Calculated properties

| compound | method | remark | energy at the step's foot relative to the terrace [eV] |
|---|---|---|---|
| lone Ir adatom at a step of Ag(100) whose edge runs along a close-packed row | DFT (PBEsol) | the adatom is metastable, as it's lower once it enters or rearranges the surface | -0.513 |
| single Ni adatom at an A step (with a square microfacet) of Al(111) | r²SCAN+rVV10 | the adatom is metastable, as it's lower once it enters or rearranges the surface | -1.268 |
| isolated Ag(ads) at step B (triangular microfacet) of Zn(0001) | r²SCAN+rVV10 | - | -0.922 |
| isolated Ag(ads) at step B (triangular microfacet) of Ru(0001) | RPBE | - | -0.256 |
| single Hf adatom at an A step (with a square microfacet) of Rh(111) | r²SCAN+rVV10 | the slab's magnetism may be an artefact | -1.181 |
| a single Sn adatom at a B step (with a triangular microfacet) of Pt(111) | DFT (PBEsol) | - | -0.556 |